Formula; Space group; System; Theory; Remark; Result; measured
(001) As₂S₃O₁₂ surface; No. 14; -; r2SCAN+rVV10; -; ionization energy 8.79 eV; -
(101) Cu₂Nd₄O₇ surface; No. 12; -; r2SCAN+U; 4f levels left out; ionization energy 4.95 eV; -
Mg₂GeSiN₄; No. 31; -; hybrid DFT (HSE06); -; calculated least direct gap 3.97 eV; -
AgRu₅Sc₆; No. 71; -; DFT (r2SCAN); -; energy of formation -0.56 eV/atom; -
GaZn₂O₂N; No. 186; temperature: 300, grain: 20; Boltzmann equation in r2SCAN; -; "mean lattice thermal conductivity at 300 K by the Boltzmann equation in r2SCAN 47.19 W/(m K); lattice thermal conductivity in its worst direction at 300 K by the Boltzmann equation in r2SCAN 35.90 W/(m K); ratio of the best direction's lattice thermal conductivity to the worst's at 300 K by the Boltzmann equation in r2SCAN 1.47; mean width of the phonons, as a share of their frequency, at 300 K by the Boltzmann equation in r2SCAN 0.77 %; share of the lattice thermal conductivity that is tunnelling between modes at 300 K by the Boltzmann equation in r2SCAN 0.29 %; mean lattice thermal conductivity in r2SCAN at 300 K in grains of 20 nm 9.21 W/(m K)"; -
BaAg3Al5; Cmcm; (001) surface; DFT (r2SCAN); -; surface energy 0.93 J/m2; -
Sb₃O₇F; No. 65; -; r2SCAN+rVV10; -; volume 11.8 Å³/atom; -
LiVSiO4; Cmcm; -; r2SCAN+U; -; "free path beyond which half of the heat is carried at 300 K by the Boltzmann equation in r2SCAN+U 49.9 nm; share of the heat-carrying phonons' scattering that is by four-phonon collisions at 300 K by the Boltzmann equation in r2SCAN+U 5.2 %"; -
Zr₂BN; No. 63; -; DFT (r2SCAN); -; "highest vibration at Γ, without the longitudinal shift 725 cm⁻¹; strongest Raman line between 700 and 1400 cm⁻¹ 725 cm⁻¹"; -
Bi₂SrO₄; No. 12; -; a fit to the RPA's screening (on r2SCAN's bands); -; inverse range of the screening 1.29 Å⁻¹; -
BaIn2Te4; Cccm; -; DFT (r2SCAN); -; lattice thermal conductivity in its best direction at 300 K by the Boltzmann equation in r2SCAN 1.79 W/(m K); -
TaTe₃; No. 63; -; r2SCAN+rVV10; -; "shear modulus 27 GPa; Young's modulus 67 GPa"; -
PtHf₆C₄; No. 63; -; Boltzmann equation in r2SCAN+rVV10; "without scattering by electrons; metallic, and in good metals electrons carry most of the heat; the lattice part leaves out scattering by electrons, so may be too high"; "ratio of the best direction's lattice thermal conductivity to the worst's at 300 K by the Boltzmann equation in r2SCAN 2.45; lattice thermal conductivity in its worst direction at 300 K by the Boltzmann equation in r2SCAN 9.02 W/(m K); mean lattice thermal conductivity at 300 K by the Boltzmann equation in r2SCAN 14.88 W/(m K); mean lattice thermal conductivity in r2SCAN with dispersion forces at 300 K in grains of 20 nm 4.38 W/(m K)"; -
ordered Ga₀.₅Al₀.₅Sb; No. 160; -; r2SCAN+rVV10, at 300 K with vibrations; -; volume at 300 K with vibrations by r2SCAN 29.01 Å³ per atom; -
CuIrB; No. 43; -; DFT (r2SCAN); -; energy of formation -0.21 eV/atom; -
CaCN₂ (calcium cyanamide); No. 166; -; r2SCANh, of the electrons alone, at long wavelengths; -; "birefringence 0.448; refractive index 1.765"; -
Ta₅TiC₅; No. 12; -; DFT (r2SCAN); -; "mean ε2 of the transitions between bands from 800 to 2500 nm 34.3; mean absorption of a small sphere in water from 700 to 1350 nm 5.6 μm² per μm³; mean absorption of a small sphere in water from 400 to 700 nm 14.0 μm² per μm³"; -
CsFe2As2; I4/mmm; -; DFT (r2SCAN); -; volume 24.3 Å³/atom; -
InY₂S; No. 194; -; DFT (r2SCAN); -; energy of formation -1.41 eV/atom; -
GaOF; P41212; -; DFT (r2SCAN); -; "density 5.20 g/cm³; energy above competing phases 14 meV/atom; cohesive energy 4.62 eV/atom"; -
Na4TeO5; P-1; -; hybrid DFT (HSE06); -; calculated band gap 4.02 eV; -
orthorhombic magnesium metasilicate perovskite; -; -; hybrid DFT (HSE06); -; calculated band gap 7.95 eV; MgSiO3 (enstatite, Pbca): band gap = 8.8 eV (300 K, normal-incidence specular reflectance)
CuPd₈Sb₂; No. 71; -; DFT (r2SCAN); -; bulk modulus 154 GPa; -
TaCu₂KSe₄; No. 40; -; hybrid DFT (HSE06); -; "calculated least direct gap 2.57 eV; calculated band gap with spin-orbit coupling 2.53 eV"; -